| formula | system | functional | remark | non-dissociative adsorption energy (negative if bound) [eV] |
|---|---|---|---|---|
| amorphous SiO₂ film surface with an areal OH density of 4.1/nm² | PCl3 adsorbed, A = 1.45 nm² per cell | r2SCAN+rVV10 | not checked against measurements; one patch of a glass that a learned potential made; the slab has a lower form | -0.63 |